Within GGA-PBEsol, lithium metaborate in I-42d, no. 122 is found to have a K0 of 165 GPa.
hexagonal close-packed zinc (+2.4% uniaxial strain along [11-20]) was studied in GGA-PBEsol, where its mean density of states in a window of roughly ±0.2 eV centred on EF equals 0.225 states/eV per atom, its average vF equals 12.95 10⁵ m/s, its Drude plasma energy ħω_p averaged over directions equals 9.220 eV and its ⟨ρλ⟩ (orientational average) equals 8.694 10⁻¹⁶ Ω m². As measured, unstrained Zn (P63/mmc) has a plasma energy of 10 eV.
Within WC, B2 LaAg is found to have a mean density of states in a window of roughly ±0.2 eV centred on EF of 1.066 states/eV per atom and an average vF of 4.702 10⁵ m/s.
Within GGA-PBEsol, intermetallic PdHg2 in P4/mmm, no. 123 is found to have a mean density of states in a window of roughly ±0.2 eV centred on EF of 0.375 states/eV per atom, an average vF of 8.084 10⁵ m/s, a G_VRH of 27.17 GPa, an E_Hill of 73.88 GPa, an elastic constant C11 of 140.3 GPa and an elastic constant C12 of 29.24 GPa.